Calculated properties

| Crystal | Symmetry | Functional | Remark | Energy of mixing from CsBrF6 and RbBrF6 in the R-3m structure [meV/atom] |
|---|---|---|---|---|
| CsRbBr2F12 | R-3m, no. 166 | vdW-DF | doubtful: it includes the strain energy of another functional's geometry | 1.058 |